First-principles data

At the binary-encounter-Bethe (BEB) theory on G0W0 levels//ωB97X-D3(BJ) level, gaseous NbMe4 (name: tetramethylniobium) (remark: not checked against measurements) shows a peak total electron-impact ionization cross section of 20.1 Å² and an electron energy at the peak of the ionization cross section of 68 eV. At the binary-encounter-Bethe (BEB) theory on G0W0 levels//ωB97X-D3(BJ) level, gaseous SiH(NH2) (name: amidohydridosilicon) (remark: this method missed its lab check) shows a peak total electron-impact ionization cross section of 7.04 Å². At the binary-encounter-Bethe (BEB) theory on G0W0 levels//ωB97X-D3(BJ) level, gaseous [Al(NMe2)3]2 (name: tris(dimethylamido)aluminium dimer) (remark: this method missed its lab check) shows a peak total electron-impact ionization cross section of 58.7 Å². According to binary-encounter-Bethe (BEB) theory on Hartree-Fock orbitals with an ωB97M-V threshold, gaseous TeI (name: tellurium monoiodide) (remark: this method missed its lab check) has a peak total electron-impact ionization cross section of 10.7 Å². At the binary-encounter-Bethe (BEB) theory on G0W0 levels//ωB97X-D3(BJ) level, gaseous ZrCl2(OH) (name: dichloro(hydroxo)zirconium) (remark: not checked against measurements) shows a peak total electron-impact ionization cross section of 13.7 Å² and an electron energy at the peak of the ionization cross section of 71 eV. At the binary-encounter-Bethe (BEB) theory on Hartree-Fock orbitals with an ωB97M-V threshold level, gaseous ZnMe2(NH3) (name: amminedimethylzinc) (remark: this method missed its lab check) shows a peak total electron-impact ionization cross section of 12.4 Å². At the binary-encounter-Bethe (BEB) theory on Hartree-Fock orbitals with an ωB97M-V threshold level, gaseous SnBr3I (name: tribromoiodotin) (remark: this method missed its lab check) shows a peak total electron-impact ionization cross section of 19.7 Å². At the binary-encounter-Bethe (BEB) theory on G0W0 levels//ωB97X-D3(BJ) level, gaseous MoCl5(SH) (name: pentachloro(sulfanyl)molybdenum) (remark: not checked against measurements) shows a peak total electron-impact ionization cross section of 26.7 Å² and an electron energy at the peak of the ionization cross section of 67 eV. According to binary-encounter-Bethe (BEB) theory on G0W0 levels//ωB97X-D3(BJ), gaseous Mg(allyl) (name: (allyl)magnesium) (remark: this method missed its lab check) has a peak total electron-impact ionization cross section of 12.0 Å². According to binary-encounter-Bethe (BEB) theory on Hartree-Fock orbitals with an ωB97M-V threshold, gaseous NHF (name: fluorohydridonitrogen) (remark: this method missed its lab check) has a peak total electron-impact ionization cross section of 3.01 Å². At the binary-encounter-Bethe (BEB) theory on Hartree-Fock orbitals with an ωB97M-V threshold level, gaseous SiH2(tBu) (name: (tert-butyl)dihydridosilicon) (remark: this method missed its lab check) shows a peak total electron-impact ionization cross section of 14.8 Å². At the binary-encounter-Bethe (BEB) theory on Hartree-Fock orbitals with an ωB97M-V threshold level, gaseous Bi(NH2) (name: amidobismuth) (remark: this method missed its lab check) shows a peak total electron-impact ionization cross section of 7.77 Å².